Computed values

At the RPBE on rescaled rev-vdW-DF2 geometries level, a single manganese solute atom on a substitutional site 3.8 Å below the (100) surface of iridium (remark: the same calculation in rev-vdW-DF2 missed its lab check on pure metals; the real surface reconstructs, unlike this one) shows a substitution energy (Mn taken from a free Mn atom, Ir returned to solid Ir) of -3.81 eV.
At the r2SCAN+rVV10 on rescaled rev-vdW-DF2 geometries level, Ru_Mo in the outermost atomic layer of Mo(110) (remark: the same calculation in rev-vdW-DF2 missed its lab check on pure metals) shows a substitution energy (Ru taken from solid Ru, Mo returned to solid Mo) of -0.01 eV and a segregation energy (from the like site 4.4 Å deep, negative if this site is favored) of -0.63 eV.
At the BEEF-vdW on rescaled rev-vdW-DF2 geometries level, a single boron solute atom on a substitutional site 4.4 Å below the (110) surface of tungsten (off-site relaxation of B) (remark: the same calculation in rev-vdW-DF2 missed its lab check on pure metals) shows a substitution energy (B taken from gaseous BH3 minus 3/2 H2, W returned to solid W) of 1.77 eV.
According to BEEF-vdW on rescaled rev-vdW-DF2 geometries, B in place of one Ta atom 4.0 Å below the Al-terminated Al3Ta(110) surface (B relaxes off the site) (remark: the same calculation in rev-vdW-DF2 missed its lab check on pure metals) has a substitution energy (B taken from gaseous BH3 minus 3/2 H2, Ta returned to solid Ta) of 2.39 eV.
According to rev-vdW-DF2, the Al-terminated (001) surface of θ-CuAl2 with one first-layer Al atom replaced by Zn (remark: this method missed its lab check on pure metals) has a substitution energy (Zn taken from solid Zn, Al returned to solid Al) of 0.05 eV and a segregation energy (from the like site 4.7 Å deep, negative if this site is favored) of -0.21 eV.
According to RPBE on rescaled rev-vdW-DF2 geometries, N_Ta in the outermost atomic layer of Ta(110) (off-site relaxation of N) (remark: the same calculation in rev-vdW-DF2 missed its lab check on pure metals) has a substitution energy (N taken from gaseous NH3 minus 3/2 H2, Ta returned to solid Ta) of -0.32 eV and a segregation energy (from the like site 4.6 Å deep, negative if this site is favored) of -1.42 eV.
At the BEEF-vdW on rescaled rev-vdW-DF2 geometries level, one antimony atom incorporated on the titanium sublattice of C54-type TiSi2 at 4.7 Å below the silicon-terminated (111) face (lattice parameters a < b < c) (remark: the same calculation in rev-vdW-DF2 missed its lab check on pure metals; the clean surface is partly reconstructed) shows a substitution energy (Sb taken from gaseous SbH3 minus 3/2 H2, Ti returned to solid Ti) of 3.82 eV.
According to RPBE on rescaled rev-vdW-DF2 geometries, substitutional C at the Ni site 4.0 Å below the Ni/Si-terminated NiSi(111) surface (c > a > b cell setting, C does not stay on the site when relaxed) (remark: the same calculation in rev-vdW-DF2 missed its lab check on pure metals) has a substitution energy (C taken from gaseous CH4 minus 2 H2, Ni returned to ferromagnetic solid Ni) of 4.37 eV.